compound & theory & spacing [Å] \\
\hline
Si-terminated La$_{2}$SiO$_{5}$ (010) (X1 oxyorthosilicate type)/Pb (111) interface & r2SCAN+rVV10 & 2.48 \\
SrF$_{2}$ (111) (fluorite type)/Au (001) interface & r2SCAN+rVV10 & 2.68 \\
SrF$_{2}$ (110) (fluorite type)/Al$_{3}$Sc (111) interface & r2SCAN+rVV10 & 2.23 \\
Si$_{2}$N$_{2}$O (110) (sinoite type)/Sc (0001) interface & r2SCAN+rVV10 & 1.73 \\
NiSi$_{2}$ (110) (fluorite type)/Pd (111) interface & r2SCAN+rVV10 & 1.88 \\
ZrO$_{2}$ (110) (polar orthorhombic hafnia structure)/Zn (0001) interface & r2SCAN+rVV10 & 2.28 \\
BN (0001) (layered boron nitride structure)/NiAl (110) interface & r2SCAN+rVV10 & 3.80 \\
LiGaO$_{2}$ (010) (β-NaFeO2 type)/Pd (001) interface & r2SCAN+rVV10 & 1.92 \\
GeO$_{2}$ (101) (rutile structure)/Rh (111) interface & r2SCAN+rVV10 & 1.76 \\
Sc(0001) on PdSi(011) (MnP structure) & r2SCAN+rVV10 & 1.57 \\
ZrO$_{2}$ (101) (tetragonal zirconia structure)/NiAl (110) interface & r2SCAN+rVV10 & 1.66 \\
SrMoO$_{4}$ (001) (scheelite type)/Tl (0001) interface & r2SCAN+rVV10 & 2.80 \\